DFT results

| compound | space group | system | method | result |
|---|---|---|---|---|
| Al₅Se₈ | No. 216 | - | GGA-PBEsol | D_calc 4.57 g/cm^3; ΔE vs. competing phases 55 meV atom⁻¹; D(EF) 0.57 per eV per atom |
| Cs₁₂Pb₁₁BeBr₂₄Cl₁₂ | No. 1 | - | r2SCAN meta-GGA | magnetic moment 0.00 Bohr magnetons per atom |
| Ba₃Ga₂N₄ | No. 52 | - | r2SCAN+rVV10 | ΔHf -0.79 eV atom⁻¹ |
| Ag₂ZnSnTe₄ | No. 82 | - | HSE06 hybrid DFT | computed minimum vertical gap between the valence and conduction bands 0.88 eV |
| Bi4O3(BO3)2 | P21/c | (110) surface | r2SCAN+rVV10 | surface energy 0.75 J/m² |
| hexagonal WC | P-6m2 | - | r2SCAN+rVV10 | magnetic moment 0.00 Bohr magnetons per atom |
| AgCd2AlSe4 | I-42m | - | HSE06 hybrid DFT | computed bandgap energy 1.85 eV |
| Mg₃Ta₂O₈ | No. 15 | - | HSE06 hybrid DFT | computed minimum vertical gap between the valence and conduction bands 6.28 eV; computed fundamental gap including spin–orbit effects 6.23 eV |
| CsCuHfTe₃ | No. 11 | - | HSE06 hybrid DFT | computed minimum vertical gap between the valence and conduction bands 0.63 eV; computed fundamental gap including spin–orbit effects 0.44 eV |
| Cu2SiTe3 | Cc | - | the study of doping limits (r2SCAN, against HSE06's band edges) | lowest Fermi level attainable by p-type doping, referenced to the VBM -0.70 eV; n-type pinning energy below the CBM 0.52 eV |
| RbPd₄S₂ | No. 65 | - | r2SCAN meta-GGA | average volume per atom 19.8 A^3/atom |
| AgZn₂InTe₄ | No. 121 | - | r2SCAN+rVV10 | magnetic moment 0.00 Bohr magnetons per atom |
| Ta₂V₃Si₃ | No. 108 | - | r2SCAN meta-GGA | D_calc 8.81 g/cm^3; ΔE vs. competing phases 20 meV atom⁻¹; cohesive energy Ec 6.13 eV atom⁻¹; D(EF) 0.45 per eV per atom |
| Mg₃Au₂Cd | No. 164 | neutral point defect V_Mg, Mg-rich | r2SCAN meta-GGA | energy of formation 1.24 eV |
| Y₂Ir₅B₄ | No. 69 | - | r2SCAN meta-GGA | bulk modulus 232 GPa |
| TaGa | No. 63 | - | r2SCAN meta-GGA | bulk modulus 184 GPa |